Simulation summary

When Zn (P63/mmc) is measured, the mean surface energy is 0.83 J/m² (at melting point). Within GGA-PBE, the (10-10) hcp Zn surface (P63/mmc, #194) (6.9 Å thick layer) is found to have a γ_surf of 0.52 J/m². The (10-10) surface of Mg2ZnO3 (P-3m1) (7.8 Å film) was studied in HSE, where its E_vac − E_CBM equals 3.80 eV. Within r²SCAN, a Sb-for-As substitution (SbAs) in CeMg2Si2-type BaPd2As2 (Sb doping level: 12.5%) is found to have a unit-cell parameter a of 4.395 angstrom, a lattice parameter c of 5.880 angstrom, a mean dopant-site bond length (CN = 6) of 2.770 angstrom and a volume change per atom of 2.061 %. GeSSe (P3m1, #156) was studied in MACE-MPA-0+D3(BJ) (machine-learned potential), where its V/N equals 21.0 Å³ per atom. In the lab, Al2O3 (phase not stated) shows a mean surface energy of 0.905 J/m² (polycrystal). Within GGA-PBEsol, the (001) theta-Al2O3 surface (10.9 Å thick layer) is found to have a γ_surf of 1.65 J/m². Within PBEsol+SOC, NbW (Cmmm, #65) is found to have a density of states within about 0.2 eV of the Fermi energy of 0.644 states/eV per atom and an average Fermi velocity of 7.151 10⁵ m/s. Within revPBE, the (11-20) surface of SnGeSeTe (R3m) (8.4 Å film) is found to have an ionisation energy of 4.56 eV. The (110) surface of RuNi (P4/mmm) (9.1 Å film) was studied in LDA, where its density of states within about 0.2 eV of the Fermi energy equals 1.526 states/eV per atom. Within r²SCAN, YScF6 (Fm-3m, #225) (remark: doubtful: it includes the strain energy of another functional's geometry) is found to have a ΔH_mix relative to ScF3 (Pm-3m) and YF3 (Pm-3m) of -2.630 meV/atom. A neutral Mn monovacancy (VMn) in MnCl2 (Ccce, #68) (Mn-rich limit, 24-atom supercell) was studied in PBE+D3(BJ) (remark: doubtful), where its formation enthalpy equals 3.13 eV. A neutral Sb-on-Se antisite (6-fold site) in rhombohedral Sb2Se3 (R-3m) (35-atom cell, Se-rich) was studied in vdW-DF-cx (remark: doubtful: it includes the strain energy of another functional's geometry), where its formation enthalpy equals 2.10 eV. The (001) surface of SiGe (Pnma) (3.4 Å film, hydrogen-capped) was studied in rev-vdW-DF2, where its calculated smallest valence-to-conduction band gap at the same k-point equals 1.446 eV.